Sr2Pt4Al3Sn (No. 115) was studied in r2SCAN meta-GGA, where its average Bader volume of Sr equals 17.8 Å³, its average Bader volume of Pt equals 31.2 Å³, its average Bader volume of Al equals 8.0 Å³ and its average Bader volume of Sn equals 20.4 Å³.
Within r2SCAN meta-GGA, Ba4Cu11Te8S2 (No. 6) is found to have an average Bader volume of Ba of 26.9 Å³, an average Bader volume of Cu of 13.9 Å³, an average Bader volume of Te of 34.4 Å³ and an average Bader volume of S of 28.3 Å³.
C15H12Br2O (No. 9) was studied in r²SCAN+rVV10, where its average Bader volume of C equals 10.5 Å³, its average Bader volume of H equals 6.3 Å³, its average Bader volume of O equals 17.3 Å³ and its average Bader volume of Br equals 37.2 Å³.
Within r2SCAN meta-GGA, MnNiRhIn (No. 216) is found to have an average Bader volume of Mn of 11.4 Å³, an average Bader volume of Ni of 13.6 Å³, an average Bader volume of Rh of 18.3 Å³ and an average Bader volume of In of 15.1 Å³.
Within r2SCAN meta-GGA, Hf7P4 (No. 12) is found to have an average Bader volume of Hf of 15.8 Å³ and an average Bader volume of P of 21.3 Å³.
CoSn3 (No. 11) was studied in r2SCAN meta-GGA, where its average Bader volume of Co equals 14.3 Å³ and its average Bader volume of Sn equals 24.6 Å³.
BiIrS (No. 14) was studied in r2SCAN meta-GGA, where its average Bader volume of Bi equals 23.1 Å³, its average Bader volume of Ir equals 19.5 Å³ and its average Bader volume of S equals 18.9 Å³.
CaZn2Ti2O7 (No. 44) was studied in r2SCAN meta-GGA, where its average Bader volume of Ca equals 12.1 Å³, its average Bader volume of Zn equals 9.9 Å³, its average Bader volume of Ti equals 7.3 Å³ and its average Bader volume of O equals 13.5 Å³.
YVF6 (No. 225) was studied in r²SCAN+U, where its average Bader volume of Y equals 12.6 Å³, its average Bader volume of V equals 7.7 Å³ and its average Bader volume of F equals 16.9 Å³.
Within r2SCAN meta-GGA, La2Rh2CuGe3 (Amm2) is found to have an average Bader volume of La of 21.8 Å³, an average Bader volume of Rh of 18.8 Å³, an average Bader volume of Cu of 18.4 Å³ and an average Bader volume of Ge of 19.5 Å³.
Within r2SCAN meta-GGA, HfO2 (Pbcn) is found to have an average Bader volume of Hf of 10.0 Å³ and an average Bader volume of O of 13.4 Å³.
Within r2SCAN meta-GGA, Sc4ZrNi5 (P4/mmm) is found to have an average Bader volume of Sc of 11.0 Å³, an average Bader volume of Zr of 13.9 Å³ and an average Bader volume of Ni of 20.1 Å³.
LaRh2AsP (P4/nmm) was studied in r2SCAN meta-GGA, where its average Bader volume of La equals 20.0 Å³, its average Bader volume of Rh equals 17.6 Å³, its average Bader volume of As equals 16.8 Å³ and its average Bader volume of P equals 16.7 Å³.
Sr8As2N3 (C2/m) was studied in r²SCAN+rVV10, where its average Bader volume of Sr equals 23.0 Å³, its average Bader volume of As equals 57.3 Å³ and its average Bader volume of N equals 23.4 Å³.
Within r2SCAN meta-GGA, Y2ScZn2 (No. 71) is found to have an average Bader volume of Y of 20.2 Å³, an average Bader volume of Sc of 18.6 Å³ and an average Bader volume of Zn of 30.9 Å³.
L21 Ni2HfAl was studied in r2SCAN meta-GGA, where its average Bader volume of Ni equals 16.8 Å³, its average Bader volume of Hf equals 12.8 Å³ and its average Bader volume of Al equals 8.8 Å³.